Simulation summary

## amorphous InGaZnO4 of low density (5.53 g/cm³), O atom (bonded to 1 In, 1 Ga and 2 Zn; to 1 In, 1 Ga and 1 Zn without the defect; 3.34 Å from the defect) at an O vacancy (charge 0; the missing O was bonded to 2 In and 1 Ga; nearest metals In at 1.5 Å, Ga at 1.7 Å, In at 2.5 Å, Zn at 3.2 Å and In at 3.5 Å)
LAK on r²SCAN geometries results
remark: such values missed their lab check; a learned potential made the glass; the sign means little, as η is near 1
¹⁷O QCC (C_Q): -2.43 MHz